Simulation summary

ferric iodate (Fe(IO₃)₃) in P6₃ by r2SCAN+U => shear modulus 18 GPa, Young's modulus 47 GPa
calcium gallium aluminum oxide (Ca₂GaAlO₅) in Ima2 by r2SCAN => net magnetic moment 0.00 μB/atom